crystal & system & theory & remark & result \\
\hline
transformation of S(O)$_{2}$(OH)(OOH) plus Si(OH)$_{2}$(SiH$_{3}$)$_{2}$ into H$_{2}$SO$_{4}$ plus Si(OH)$_{2}$(SiH$_{3}$)(OSiH$_{3}$) under aqueous conditions & undissociated molecules at 1 mol/L in pure water, no explicit solvent & LC-ωPBE-D3(BJ)/SMD//B3LYP-D4 & checked against only a few measurements & ΔG$_{rxn}$ at 25 °C -560.0 kJ mol⁻¹ \\
transformation of Si(OH)(CH$_{3}$)$_{3}$ plus HF into SiF(CH$_{3}$)$_{3}$ plus H$_{2}$O under aqueous conditions & undissociated molecules at 1 mol/L in pure water, no explicit solvent & r²SCAN-D4/SMD//B3LYP-D4 & checked against only a few measurements; the continuum hydrates HF too weakly & ΔG$_{rxn}$ at 25 °C -46.2 kJ mol⁻¹ \\
aqueous reaction H2O + H8O7Si5 (SMILES O[Si]12O[SiH2]O[SiH](O[SiH2]O1)O[SiH2]O2) → H10O8Si5 (SMILES O[SiH2]O[SiH]1O[SiH2]O[Si](O)(O)O[SiH2]O1) & undissociated molecules at 1 mol/L in pure water, no explicit solvent & PBE0-D3(BJ)/SMD//B3LYP-D4 & checked against only a few measurements & ΔG$_{rxn}$ at 25 °C 15.2 kJ mol⁻¹ \\
transformation of H$_{2}$O$_{2}$ plus Si$_{2}$H$_{6}$ into H$_{2}$O plus SiH$_{2}$(OH)(SiH$_{3}$) under aqueous conditions & undissociated molecules at 1 mol/L in pure water, no explicit solvent & ωB97M-V/SMD//B3LYP-D4 & checked against only a few measurements & ΔG$_{rxn}$ at 25 °C -406.1 kJ mol⁻¹; electronic reaction energy -423.4 kJ mol⁻¹ \\
the aqueous reaction H2O2 + Ge(SiH3)4 → H2O + Ge(SiH3)3(OSiH3) & undissociated molecules at 1 mol/L in pure water, no explicit solvent & ωB97M-V/SMD//B3LYP-D4 & checked against only a few measurements & ΔG$_{rxn}$ at 25 °C -399.5 kJ mol⁻¹; electronic reaction energy -412.7 kJ mol⁻¹ \\
transformation of NH$_{3}$ plus Si(OH)$_{2}$(SiH$_{3}$)$_{2}$ into Si(OH)$_{2}$(NH$_{2}$)(SiH$_{3}$) plus SiH$_{4}$ under aqueous conditions & undissociated molecules at 1 mol/L in pure water, no explicit solvent & r²SCAN-D4/SMD//B3LYP-D4 & checked against only a few measurements & ΔG$_{rxn}$ at 25 °C -75.5 kJ mol⁻¹ \\
aqueous reaction HF + H14Si9 (SMILES [SiH2]1[SiH]2[SiH2][SiH]3[SiH2][SiH]1[SiH2][SiH]3[SiH2]2) → H13FSi9 (SMILES F[Si]12[SiH2][SiH]3[SiH2][SiH]([SiH2][SiH]1[SiH2]3)[SiH2]2) + H2 & undissociated molecules at 1 mol/L in pure water, no explicit solvent & ωB97M-V/C-PCM//B3LYP-D4 & checked against only a few measurements & ΔG$_{rxn}$ at 25 °C -72.3 kJ mol⁻¹ \\
transformation of SiF$_{3}$(OSiH$_{3}$) plus NH$_{3}$ into SiF$_{3}$(NH$_{2}$) plus SiH$_{3}$(OH) under aqueous conditions & undissociated molecules at 1 mol/L in pure water, no explicit solvent & r²SCAN-D4/SMD//B3LYP-D4 & checked against only a few measurements & ΔG$_{rxn}$ at 25 °C 34.7 kJ mol⁻¹ \\